{"formula": "H-passivated Si(100)-(2×1), each dimer atom bonded to one H", "case": "reaction Si-H* + Mn(EtCp)2 → Si-Mn(EtCp)* + EtCpH (ligand exchange on a hydrogen-ended surface), 1.18 nm² cell", "xc": "rev-vdW-DF2//r2SCAN+rVV10", "remark": "not checked against measurements; a higher saddle may lie on the way; a spin crossing wasn't calculated; its electronic state is in doubt; the path was followed in a higher electronic state; the saddle covers only a later part of the step; the saddle covers only part of the step", "reverse reaction barrier relative to the adsorbed product state [eV]": 0.49}